rMS-RPBEl gives the (0001) surface of Ta2W5 (R-3m) (6.4 Å film) a DOS near E$_F$ (about ±0.2 eV) of 1.014 states/eV per atom.
r²SCAN predicts that Sc3Ir2In3 (P-62m) has a ΔH$_f$ of -0.8 eV per atom.
PET-OMat-S (machine-learned potential) predicts that Hg$_\text{Ga}$ (site 3 of 4) in Ga$_4$Al$_3$N$_5$P$_2$ (Cm) (1 of 8 replaced) has an energy of substitution of 3.3 eV.
GGA-PBEsol gives neutral v$_\text{V}$ in TiVInC (P-3m1) (32-atom simulation cell) a DOS near E$_F$ (about ±0.4 eV) of 0.471 states/eV per atom, a spin polarisation of the electronic states near the Fermi level of 0.39 %, a total spin moment m$_s$ of the cell of 0.494 Bohr magnetons and a largest local magnetic moment (spin contribution) of 0.145 Bohr magnetons.